First-principles data

## amorphous SiO2 slab bearing 4.1 OH per square nanometer of surface, band of the symmetric C-H stretch of CH3 bonded to Si (3 modes per cell) at the reacting site after the step O-H* + SiMe3(OEt) → O-SiMe3* + EtOH, simulation cell of 1.5 nm²
r²SCAN+rVV10 results
remark: such values missed their lab check in r2SCAN+rVV10; one small patch, and a learned potential made the glass; the product may have lower forms
harmonic wavenumber (intensity-weighted mean): 3015 cm-1
anharmonic wavenumber (Morse estimate): 2888 cm-1
harmonic wavenumber with D in place of H: 2167 cm-1

## diamond cubic silicon, F at an interstitial site neighboring C at a substitutional site (F_{i}–C_{Si}), charge +1, C1 but nearly Cs symmetry, local vibrational mode: the highest of 4, mainly a stretch of Si-C
RPBE at r²SCAN's lattice results
harmonic wavenumber (64-site cell, one k-point): 644 cm-1